Computed values

Compound & System & Method & Remark & Result \\
\hline
amorphous oxide with a metal composition of In:Ga:Zn = 3:2:1 & O atom (bonded to 2 In and 2 Zn at 1.93 to 2.29 Å) (the lower in coupling of 2 such), defect-free quenched configuration #7 & HSE06 on r2SCAN geometries & such values missed their lab check; a learned potential made the glass; the sign means little, as η is near 1 & ¹⁷O QCC (C_Q) -2.65 MHz \\
amorphous In-Ga-Zn oxide (In:Ga:Zn = 2:1:2) & O atom (bonded to 1 In, 1 Ga and 1 Zn; 2.99 Å from the defect) at an O vacancy holding one H (charge -1; as H on metal; the missing O was bonded to 1 Ga and 3 Zn; nearest metals Zn at 1.7 Å, Ga at 2.1 Å, Zn at 2.5 Å, Zn at 2.8 Å and In at 2.8 Å) & HSE06 on r2SCAN geometries & such values missed their lab check; a learned potential made the glass; it may ionize in a larger cell; metals trap two of the electrons, and in HSE06 such forms are almost never as stable as charge +1 & ¹⁷O QCC (C_Q) 5.80 MHz \\
amorphous oxide with a metal composition of In:Ga:Zn = 10:1:1 & O atom (bonded to 4 In; 3.70 Å from the defect) at interstitial H (charge -1; as a hydroxyl; nearest metals In at 2.7 Å, In at 2.8 Å, Zn at 2.9 Å, In at 3.2 Å and In at 3.3 Å) & LAK on r2SCAN geometries & such values missed their lab check; a learned potential made the glass; it may ionize in a larger cell; metals trap two of the electrons, and in HSE06 such forms are almost never as stable as charge +1 & ¹⁷O QCC (C_Q) 2.02 MHz \\
amorphous oxide with a metal composition of In:Ga:Zn = 1:1:2 & O atom (bonded to 2 In and 2 Zn; 2.89 Å from the defect) at an O vacancy holding two H (charge +2; as one H on metal and a hydroxyl; the missing O was bonded to 2 In and 2 Zn; nearest metals Zn at 1.9 Å, In at 2.2 Å, In at 2.5 Å, Zn at 2.6 Å and Ga at 3.3 Å) & LAK on r2SCAN geometries & such values missed their lab check; a learned potential made the glass & ¹⁷O QCC (C_Q) -2.42 MHz \\
indium gallium oxide (amorphous, 3 In per 1 Ga) & O atom (bonded to 3 In and 1 Ga; 3.05 Å from the defect) at interstitial H (charge +1; as a hydroxyl; nearest metals In at 2.5 Å, In at 2.7 Å, In at 2.9 Å, In at 3.0 Å and In at 3.1 Å) & HSE06 on r2SCAN geometries & such values missed their lab check; a learned potential made the glass & ¹⁷O QCC (C_Q) 3.02 MHz \\
amorphous InGaZnO4 & O atom (bonded to 1 In, 2 Ga and 1 Zn; 2.51 Å from the defect) at an O vacancy (charge +2; the missing O was bonded to 2 In and 2 Ga; nearest metals In at 2.2 Å, Ga at 2.3 Å, Ga at 2.4 Å, In at 2.7 Å and Ga at 3.3 Å) & DFT (r2SCAN) & such values missed their lab check; a learned potential made the glass & ¹⁷O QCC (C_Q) -3.57 MHz; electric-field-gradient (EFG) asymmetry η 0.76 \\
indium zinc oxide (amorphous, 2 In per 1 Zn) & O atom (of a hydroxyl; neighbours In at 2.11 Å (which has 5 O), In at 2.28 Å (6 O); H at 0.994 Å; 0.99 Å from the defect) at interstitial H (charge +1; as a hydroxyl; nearest metals Zn at 2.5 Å, In at 2.6 Å, In at 2.6 Å, Zn at 2.7 Å and In at 2.8 Å) & DFT (r2SCAN) & such values missed their lab check; a learned potential made the glass; the sign means little, as η is near 1 & ¹⁷O QCC (C_Q) 4.41 MHz; electric-field-gradient (EFG) asymmetry η 0.94 \\
indium zinc oxide (amorphous, 5 In per 1 Zn) & O atom (of a hydroxyl; neighbours In at 2.12 Å (which has 6 O), In at 2.24 Å (4 O), In at 2.50 Å (6 O); H at 1.003 Å; 1.0 Å from the defect) at interstitial H (charge -1; as a hydroxyl; nearest metals Zn at 2.4 Å, In at 2.6 Å, In at 2.9 Å, In at 3.0 Å and In at 3.0 Å) & HSE06 on r2SCAN geometries & such values missed their lab check; a learned potential made the glass; the structure isn't a minimum in HSE06; it may ionize in a larger cell; metals trap two of the electrons, and in HSE06 such forms are almost never as stable as charge +1; includes a lasting rearrangement of the glass & ¹⁷O QCC (C_Q) -4.65 MHz; electric-field-gradient (EFG) asymmetry η 0.52 \\